Simulation summary

We ran sX-LDA on BaCu3O4 (Cmmm) (remark: doubtful) and found that its largest local spin magnetic moment μ_spin is 0.778 Bohr magnetons.

When YTiPtPd (F-43m, No. 216) is calculated with DFT-r2SCAN, the D_calc is 9.847 g/cm3, the mean NN distance is 2.885 angstrom, the unit-cell edge length a is 6.662 angstrom and the ⟨d⟩ from the Ti site to its 8 NNs is 2.885 angstrom.

We ran WC on Pb5Si3 (Cm, No. 8) and found that its DOS near EF (about ±0.2 eV) is 0.175 states/eV per atom.

We ran DFT-r2SCAN on GeSi6C (R3m) (+2.4% uniaxial strain along [1-100], other dimensions held) and found that its mean NN distance is 2.204 angstrom, its minimum distance from C to its nearest neighbors is 1.902 angstrom and its distance from C to its farthest first-shell neighbor is 1.902 angstrom.